DFT results

Formula, Case, Theory, Remark, Result
an O vacancy near the interface of amorphous Al2O3 on bixbyite In2O3(001), "4.7 Å into the bixbyite In2O3 from interface 1, total charge 0, reaction: the O vacancy + H2 → 2 H on its cations", hybrid DFT (HSE06), one path at one site in one model; an end point may not be fully relaxed; not checked against measurements, ΔETS vs. neutral site + H2(g) 1.85 eV; ΔEFS vs. neutral site + H2(g) 0.45 eV
near-interface oxygen vacancy in a-Al2O3/a-InGaZnO4, "0.6 Å into the amorphous Al2O3 from interface 1, total charge 0, reaction: the O vacancy + H2 → 2 H on its cations", hybrid DFT (HSE06), one path at one site in one model; an end point may not be fully relaxed; may include a change elsewhere in the stack; its electrons have left the vacancy; not checked against measurements, ΔETS vs. neutral site + H2(g) 0.10 eV; ΔEFS vs. neutral site + H2(g) -0.79 eV
an O vacancy near the interface of amorphous ZrO2 on amorphous SiO2, "0.3 Å into the amorphous ZrO2 from interface 1, total charge 0, reaction: the O vacancy + H2 → 2 H on its cations", RPBE, one path at one site in one model; the H2 is bound to the site; may include a change elsewhere in the stack; not checked against measurements, ΔETS vs. neutral site + H2(g) 1.09 eV; ΔEFS vs. neutral site + H2(g) -0.05 eV
near-interface oxygen vacancy in a-HfO2/a-InGaZn4O7, "0.6 Å into the amorphous InGaZn4O7 from interface 1, total charge 0, reaction: the O vacancy + H2 → 2 H on its cations", DFT (r2SCAN), one path at one site in one model; the H2 is bound to the site; not checked against measurements, ΔETS vs. neutral site + H2(g) 1.21 eV